{"compound": "(111) face of TiN with a complete NH adlayer in the bulk-continuation nitrogen sites", "system": "tetrakis(tert-butoxo)hafnium adsorbed, simulation cell cross-section 1.47 nm²", "method": "rev-vdW-DF2//r2SCAN+rVV10", "remark": "not checked against measurements", "molecular adsorption energy (negative if bound) [eV]": -0.87}
{"compound": "amorphous SiO2 with 4.1 OH per 100 Å² of surface", "system": "reaction O-[C10H23Si]* + HfCl4 → O-HfCl3* + [C10H23Si]Cl at a full inhibitor layer of (dimethylamino)dimethyl(octyl)silane (bound by SiMe2(nOct)(NMe2) + H* → SiC10H23* + C2H7N; 2.8 per nm²), 10 Pa gas pressure, 1.45 nm² cell", "method": "transition-state theory on rev-vdW-DF2//r2SCAN+rVV10", "remark": "not checked against measurements; an unconfirmed saddle; one patch of a glass that a learned potential made; the slab has a lower form; with estimated vibrations", "log10 of the net rate per site in s⁻¹, ignoring competing reactions (150 °C)": -23.1, "log10 of the net rate per site in s⁻¹, ignoring competing reactions (250 °C)": -18.9, "log10 of the net rate per site in s⁻¹, ignoring competing reactions (350 °C)": -16.0}
{"compound": "bare Ru(0001)", "system": "reaction Hf(MeCp)2Me2 → Hf(MeCp)2Me* + Me* (Hf(MeCp)2Me2 = dimethylbis(methylcyclopentadienyl)hafnium), 1.57 nm² cell", "method": "r2SCAN+rVV10", "remark": "this method missed its lab check on barriers; a higher saddle may lie on the way; a lower path may exist", "transition-state energy (relative to the separated reactants) [eV]": -2.63}
{"compound": "chlorinated monoclinic HfO2(-111), with 2.3 terminal Cl and 6.9 bridging Cl per nm²", "system": "reaction Mo(PhEt)2 → Mo(PhEt)* + PhEt (Mo(PhEt)2 = bis(ethylbenzene)molybdenum), 1.31 nm² cell, gas at 10 Pa", "method": "transition-state theory on r2SCAN+rVV10", "remark": "this method missed its lab check on sticking probabilities; a lower path may exist; a spin crossing wasn't calculated; includes the strain of a crowded layer; the saddle may be that of another motion", "log10 of the reverse rate constant in s⁻¹ (250 °C)": 7.2, "log10 of the reaction probability per collision (250 °C)": -13.0}
{"compound": "clean Cu(111)", "system": "bis(ethylcyclopentadienyl)ruthenium adsorbed on a full inhibitor layer of butyl(dimethylamino)dimethylsilane (bound by SiMe2(nBu)(NMe2) → SiC8H20N* + ½ H2; 1.3 per nm²), simulation cell cross-section 1.48 nm²", "method": "transition-state theory on r2SCAN+rVV10", "remark": "not checked against measurements; with estimated vibrations", "Arrhenius activation energy of molecular desorption (250 °C) [eV]": 0.78, "log10 of the prefactor of molecular desorption in s⁻¹ (250 °C)": 18.2, "log10 of the rate constant of molecular desorption in s⁻¹ (150 °C)": 8.9, "log10 of the rate constant of molecular desorption in s⁻¹ (250 °C)": 10.7, "log10 of the rate constant of molecular desorption in s⁻¹ (350 °C)": 11.9}
{"compound": "clean W(110)", "system": "reaction MoO2(acac)2 → C10H13MoO6* + H* (by C-H scission; MoO2(acac)2 = bis(acetylacetonato)dioxomolybdenum) at a full inhibitor layer of aniline (bound by aniline → C6H6N* + ½ H2; 2.7 per nm²), less one molecule per cell,, simulation cell cross-section 1.48 nm²", "method": "r2SCAN+rVV10", "reacting C-H distance at the transition state [Å]": 1.43, "reacting H-W distance at the transition state [Å]": 1.87, "reacting C-W distance at the transition state [Å]": 2.38}
{"compound": "β-Si3N4(0001) with 6.0 Si-H and 6.0 NH per nm²", "system": "reaction N-H* + Ru(EtCp)2 → N-Ru(EtCp)* + EtCpH (Ru(EtCp)2 = bis(ethylcyclopentadienyl)ruthenium), 1.50 nm² cell", "method": "ωB97M-V//r2SCAN+rVV10", "remark": "not checked against measurements; the gaseous product is hardly bound there", "reaction energy (from the separated reactants to the adsorbed products) [eV]": 2.36}